Simulation summary

When an O atom (bonded to 3 In; 2.85 Å from the defect) at interstitial H (charge -1; as H on metal; nearest metals Ga at 1.6 Å, In at 2.2 Å, Zn at 3.5 Å, Zn at 3.8 Å and In at 4.0 Å) in reduced-density amorphous InGaZnO4 (ρ = 4.75 g cm⁻³) is calculated with HSE06 on r²SCAN geometries (remark: such values missed their lab check; a learned potential made the glass; usually not the lowest form at this charge), the quadrupole coupling C_Q of ¹⁷O is 3.71 MHz.